DFT results

Crystal	Case	Method	Remark	Adsorption energy E_ads of the reactant (negative = exothermic) [eV]	Energy of reaction ΔEr (reactants and products both separated) [eV]	Energy of reaction ΔEr at the most favourable site studied (reactants and products both separated) [eV]	Reaction energy ΔEr before product desorption, referenced to the separated reactants [eV]	Energy cost of releasing the product molecule from the surface into the gas phase [eV]
OH-terminated α-cristobalite SiO2(101) with 4.9 OH nm⁻² as single silanols	reaction O-WF4(OH)* + H2O → O-WF3(OH)2* + HF (co-reactant's ligand exchange; following O-H* + WF6 → O-WF5* + HF and then O-WF5* + H2O → O-WF4(OH)* + HF; the grafted W is bonded to one O of the surface), 1.63 nm² cell	RPBE//r2SCAN+rVV10	not checked against measurements	-0.42	0.38	0.35	0.10	0.27